## SmPd2Ge (space group No. 62)
r²SCAN results
dNN(Pd–Ge): 2.53 Å
dNN(Sm–Pd): 3.04 Å

## BaLaCuTe3 (space group No. 11)
r2SCAN+rVV10 results
dNN(Cu–Te): 2.66 Å
dNN(La–Te): 3.13 Å
dNN(Ba–Te): 3.47 Å

## Fe14RhIr (space group No. 123)
r²SCAN results
nearest-neighbour spacing d(Fe–Fe): 2.49 Å
dNN(Fe–Ir): 2.53 Å
dNN(Fe–Rh): 2.53 Å

## CoO(SO4) (space group C2/c)
r2SCAN+U results
dNN(S–O): 1.46 Å
dNN(Co–O): 1.75 Å

## RbTlV2O6 (space group No. 15)
r²SCAN results
dNN(V–O): 1.63 Å
dNN(Rb–O): 2.78 Å
dNN(Tl–O): 2.80 Å

## La5Ag2Sn (space group No. 140)
r²SCAN results
nearest-neighbour spacing d(Ag–Ag): 3.11 Å
dNN(La–Ag): 3.22 Å
dNN(La–Sn): 3.43 Å

## GdRh3 (space group No. 194)
r²SCAN results
nearest-neighbour spacing d(Rh–Rh): 2.61 Å
dNN(Gd–Rh): 3.01 Å

## Y6Sb2Te3S (space group No. 12)
r2SCAN+rVV10 results
dNN(Y–S): 2.72 Å
dNN(Y–Sb): 3.00 Å
dNN(Y–Te): 3.05 Å

## PdPtGe2 (space group No. 11)
r²SCAN results
dNN(Pd–Ge): 2.49 Å
dNN(Pt–Ge): 2.49 Å

## Zr3AuN (space group No. 63)
r²SCAN results
dNN(Zr–N): 2.26 Å
dNN(Zr–Au): 2.86 Å

## C11H11NO5Zn (space group No. 4)
r2SCAN+rVV10 results
dNN(H–O): 0.99 Å
dNN(N–H): 1.03 Å
dNN(H–C): 1.08 Å
dNN(C–O): 1.25 Å
nearest-neighbour spacing d(C–C): 1.39 Å
dNN(Zn–O): 1.93 Å

## Zr2MnFe (space group No. 123)
r²SCAN results
dNN(Zr–Fe): 2.78 Å
dNN(Zr–Mn): 2.91 Å

## CsYBe2F8 (space group No. 155)
r²SCAN results
dNN(Be–F): 1.48 Å
dNN(Y–F): 2.18 Å
dNN(Cs–F): 3.06 Å

## CaLa2Bi2 (space group No. 127)
r2SCAN+rVV10 results
dNN(La–Bi): 3.28 Å
dNN(Ca–Bi): 3.29 Å

## VNi9Sb2 (space group No. 123)
r²SCAN results
nearest-neighbour spacing d(Ni–Ni): 2.46 Å
dNN(V–Ni): 2.46 Å
dNN(Ni–Sb): 2.57 Å

## Sc5CoAl4 (space group No. 123)
r²SCAN results
dNN(Sc–Co): 2.76 Å
dNN(Sc–Al): 2.92 Å

## Sr2ZnO2Cl2 (space group No. 139)
r²SCAN results
dNN(Zn–O): 2.03 Å
dNN(Sr–O): 2.61 Å
dNN(Zn–Cl): 2.77 Å

## Zr12Co6Sb (space group No. 204)
r²SCAN results
dNN(Zr–Co): 2.38 Å
dNN(Zr–Sb): 3.21 Å

## Rb2Li2ThSe4 (space group C2/m)
r2SCAN+rVV10 results
dNN(Li–Se): 2.56 Å
dNN(Th–Se): 2.90 Å
dNN(Rb–Se): 3.49 Å

## ordered Cs1.5Na0.5Te (space group No. 72)
r2SCAN+rVV10 results
dNN(Na–Te): 3.19 Å
dNN(Cs–Te): 3.70 Å

## Ba2LaInTe4 (space group P2/m)
r2SCAN+rVV10 results
dNN(La–Te): 3.22 Å
dNN(In–Te): 3.35 Å
dNN(Ba–Te): 3.43 Å

## HfMnRuAl (space group No. 216)
r²SCAN results
dNN(Hf–Mn): 2.73 Å
dNN(Hf–Ru): 2.73 Å
dNN(Mn–Al): 2.73 Å

## Zr3NiRhAuAl3 (space group No. 174)
r²SCAN results
dNN(Ni–Al): 2.47 Å
dNN(Zr–Rh): 2.73 Å
dNN(Au–Al): 2.74 Å

## KTb(SeO4)2 (space group No. 147)
r²SCAN results
dNN(Se–O): 1.61 Å
dNN(Tb–O): 2.25 Å
dNN(K–O): 3.05 Å